We ran r2SCAN+rVV10 on La3SbSn in Cmmm and found that its volume per atom is 33.1 Å^3/atom.
When Ag3Ga2Mg4 in C2/m is calculated with DFT (r2SCAN), the volume per atom is 18.1 Å^3/atom.
When GePt6Y2 in P-3m1 is calculated with DFT (r2SCAN), the volume per atom is 17.9 Å^3/atom.
We ran r2SCAN+rVV10 on SrTe2Y in R-3m and found that its volume per atom is 32.3 Å^3/atom.
We ran r2SCAN+U on Ba2MoNpO6 in I4/m and found that its volume per atom is 15.2 Å^3/atom.
We ran DFT (r2SCAN) on NiSn3Y3 in C2/m and found that its volume per atom is 24.5 Å^3/atom.
When CsF6N in R-3m is calculated with DFT (r2SCAN), the volume per atom is 16.0 Å^3/atom.
When AgBaGeLiS4 in I-4 is calculated with DFT (r2SCAN), the volume per atom is 23.1 Å^3/atom.
When Li2PRb in Pmmn is calculated with DFT (r2SCAN), the volume per atom is 23.4 Å^3/atom.
We ran r2SCAN+rVV10 on CuIn2LiSe4 in I-4 and found that its volume per atom is 24.9 Å^3/atom.
We ran r2SCAN+U on Fe2InSnO6 in P1 and found that its volume per atom is 11.5 Å^3/atom.
We ran r2SCAN+rVV10 on PbMgSnBr6 in P42nm and found that its volume per atom is 33.1 Å^3/atom.
We ran r2SCAN+rVV10 on EuRbSe3Zn in Cmcm and found that its volume per atom is 29.1 Å^3/atom.
When AgNi2Si4 in R-3m is calculated with DFT (r2SCAN), the volume per atom is 14.2 Å^3/atom.
We ran DFT (r2SCAN) on MgNb2O12Pb4Ti in Pmm2 and found that its volume per atom is 13.2 Å^3/atom.
When F4RaSr in I41/amd is calculated with DFT (r2SCAN), the volume per atom is 18.8 Å^3/atom.